compound; case; method; remark; E(pre-reaction complex) − E(empty glass) − E(free molecule) [eV]
glassy LaAlO3; reaction La-O + H2 → La-H + H-O of one molecule with one La-O bond, at a representative 2.5 Å La–O bond, with the attacked La coordinated by 8 O, and the leaving O by 1 Al and 3 La at 92°, 98° and 104° to that bond; PBE0-D3(BJ) on r2SCAN+rVV10 geometries; "not checked against measurements; a learned potential made the glass; other bonds change too; the search is unsure in glasses with a metal; includes a lasting rearrangement of the glass"; 1.06
glassy HfSiO4; reaction Hf-O + CH3OH → Hf-OCH3 + H-O of one molecule with one Hf-O bond, one bond chosen for product stability, 1.87 Å long, coordination 6 O at the attacked Hf and 2 Hf at the leaving O, angle at that O 149°; PBE0-D3(BJ) on r2SCAN+rVV10 geometries; "not checked against measurements; a learned potential made the glass; other bonds change too; the search is unsure in glasses with a metal"; -0.35
borophosphosilicate glass with three B and two P to 14 Si (modelled as Si28B6P4O75); reaction Si-O + HCl → Si-Cl + H-O of one molecule with one Si-O bond, at one 1.6 Å bond picked as typical, with the attacked Si bonded to 4 O, and the leaving O to 2 Si at an angle of 138° to the bond; r2SCAN on r2SCAN+rVV10 geometries; "not checked against measurements; the glass is a bond-switching model"; -0.16
hydrogenated amorphous silicon carbonitride (SiCN:H) with 21% H (modelled as Si46N32C26H28); reaction Si-H + HBr → Si-Br + H2 of one molecule with one Si-H bond, at one 1.49 Å bond picked as typical, with the attacked Si bonded to 1 H, 1 N and 2 C, and the leaving H to 1 Si; r2SCAN+rVV10; "not checked against measurements; the glass is a bond-switching model; this glass's gap and easiest reactions may be those of defects"; 1.34
glassy GeO2; reaction Ge-O + HBr → Ge-Br + H-O of one molecule with one Ge-O bond, attack on Ge bonded to 4 O, cleaving one typical 1.74 Å bond to O that bridges 2 Ge at 127°; rev-vdW-DF2 on r2SCAN+rVV10 geometries; "not checked against measurements; a learned potential made the glass"; -0.46
glassy InGaZnO4; reaction Ga-O + H2O → Ga-OH + H-O of one molecule with one Ga-O bond, scission of one typical 1.84 Å bond, first shell of attacked Ga: 4 O, of departing O: 2 Ga + 1 Zn, O-centered angles involving this bond 118° and 122°; r2SCAN on r2SCAN+rVV10 geometries; "not checked against measurements; a learned potential made the glass; other bonds change too; the search is unsure in glasses with a metal; includes a lasting rearrangement of the glass"; 1.42
glassy Hf2Si2O5N2; reaction Hf-N + H2 → Hf-H + H-N of one molecule with one Hf-N bond, single typical site: bond length 2.41 Å, Hf under attack with 5 O and 3 N neighbors, departing N with 2 Si and 2 Hf neighbors and angles to the bond of 90°, 97° and 129°; rev-vdW-DF2 on r2SCAN+rVV10 geometries; "not checked against measurements; a learned potential made the glass; the search is unsure in glasses with a metal"; 0.49
organosilicate glass (SiCOH) with one methyl group to each Si (modelled as Si22C22O33H66); reaction Si-O + H2S → Si-SH + H-O of one molecule with one Si-O bond, at one 1.65 Å bond picked for a low product, with the attacked Si bonded to 3 O and 1 C, and the leaving O to 2 Si at an angle of 128° to the bond; rev-vdW-DF2 on r2SCAN+rVV10 geometries; "not checked against measurements; the glass is a bond-switching model"; -0.17
hydrogenated amorphous carbon (a-C:H) with 36% H (modelled as C96H54); reaction C=C + HCl → C(Cl)-CH of one molecule with one C=C bond, at one 1.32 Å bond picked as typical, with the attacked C bonded to 3 C, and the double bond's other C to 3 C at angles of 116° and 126° to the bond; rev-vdW-DF2 on r2SCAN+rVV10 geometries; "not checked against measurements; the glass is a bond-switching model"; -0.41
glassy CaMgSi2O6; reaction Si-O + HF → Si-F + H-O of one molecule with one Si-O bond, one site chosen for a low-lying TS, bond length 1.62 Å, attacked Si neighbors: 4 O, leaving O neighbors: 1 Si + 2 Mg, angles to the bond: 110°, 120°; rev-vdW-DF2 on r2SCAN+rVV10 geometries; "not checked against measurements; a learned potential made the glass; other bonds change too; the search is unsure in glasses with a metal"; -0.41
amorphous GeSe; reaction Ge-Ge + NH3 → Ge-NH2 + H-Ge of one molecule with one Ge-Ge bond, at one 2.6 Å bond picked as typical, with the attacked Ge bonded to 3 Se and 1 Ge, and the leaving Ge to 2 Se and 1 Ge at angles of 94° and 103° to the bond; r2SCAN on r2SCAN+rVV10 geometries; "not checked against measurements; a learned potential made the glass; other bonds change too"; 0.62
non-crystalline SiBCN with 8 atom % H (represented by Si28B24N54C8H10); reaction Si-C + CH3OH → Si-OCH3 + H-C of one molecule with one Si-C bond, single typical site: bond length 1.9 Å, Si under attack with 3 N and 1 C neighbors, departing C with 2 B and 2 Si neighbors and angles to the bond of 99°, 107° and 119°; rev-vdW-DF2 on r2SCAN+rVV10 geometries; "not checked against measurements; the glass is a bond-switching model; other bonds change too; this glass's gap and easiest reactions may be those of defects"; -1.08
amorphous SiC:H with a hydrogen content of 42 at.% (simulation cell Si40C44H60); reaction Si-C + CH3OH → Si-OCH3 + H-C of one molecule with one Si-C bond, at a representative 1.89 Å Si–C bond, with the attacked Si coordinated by 4 C, and the leaving C by 2 H and 2 Si at 105°, 107° and 115° to that bond; PBE0-D3(BJ) on r2SCAN+rVV10 geometries; "not checked against measurements; the glass is a bond-switching model"; 0.09
glassy HfAl2O5; reaction Al-O + H2 → Al-H + H-O of one molecule with one Al-O bond, single representative site, bond length 1.79 Å, nearest neighbors 4 O for the attacked Al and 2 Al and 2 Hf for the leaving O, whose other bonds lie at 107°, 109° and 110° to the breaking bond; r2SCAN on r2SCAN+rVV10 geometries; "not checked against measurements; a learned potential made the glass; other bonds change too; the search is unsure in glasses with a metal"; 1.74
borosilicate glass with four B to 15 Si (modelled as Si30B8O72); reaction B-O + H2 → B-H + H-O of one molecule with one B-O bond, at one 1.37 Å bond picked for a low transition state, with the attacked B bonded to 3 O, and the leaving O to 1 B and 1 Si at an angle of 124° to the bond; PBE0-D3(BJ) on r2SCAN+rVV10 geometries; "not checked against measurements; the glass is a bond-switching model"; -0.08
glassy ZrO2; reaction Zr-O + H2S → Zr-SH + H-O of one molecule with one Zr-O bond, local geometry of one bond selected for a low transition state: length 2.01 Å, Zr–O–Zr angles involving it 99° and 151°, 6 O nearest neighbours at the attacked Zr, 3 Zr at the leaving O; r2SCAN on r2SCAN+rVV10 geometries; "not checked against measurements; a learned potential made the glass; other bonds change too; the search is unsure in glasses with a metal"; 1.59
glassy Al2SiO5; reaction Al-O + H2 → Al-H + H-O of one molecule with one Al-O bond, local geometry of one bond selected for a low transition state: length 1.92 Å, Al–O–Al angles involving it 124° and 127°, 5 O nearest neighbours at the attacked Al, 3 Al at the leaving O; PBE0-D3(BJ) on r2SCAN+rVV10 geometries; "not checked against measurements; a learned potential made the glass; the search is unsure in glasses with a metal"; -0.22
glassy TeO2; reaction Te-O + NH3 → Te-NH2 + H-O of one molecule with one Te-O bond, for cleavage of one 1.95 Å bond selected for a low transition-state energy, where the attacked Te has 4 O neighbors and the departing O has 2 Te neighbors, with an Te–O–Te angle of 134°; r2SCAN on r2SCAN+rVV10 geometries; "not checked against measurements; a learned potential made the glass"; 0.34
glassy Ta3N5; reaction Ta-N + H2 → Ta-H + H-N of one molecule with one Ta-N bond, single representative site, r(Ta–N) = 2.15 Å, 6 N on the attacked Ta, 4 Ta on the leaving N, angles to the bond 77°/103°/163°; PBE0-D3(BJ) on r2SCAN+rVV10 geometries; "not checked against measurements; a learned potential made the glass; other bonds change too; the search is unsure in glasses with a metal"; 1.40
amorphous Si42C10O64 cell representing H-free SiOC with 9 at.% C; reaction Si-C + HCl → Si-Cl + H-C of one molecule with one Si-C bond, one representative site: d(Si–C) = 1.89 Å, attacked Si neighbors 2 O + 2 C, leaving C neighbors 4 Si, ∠Si–C–Si = 82°, 112°, 120° from this bond; rev-vdW-DF2 on r2SCAN+rVV10 geometries; "not checked against measurements; the glass is a bond-switching model"; -0.41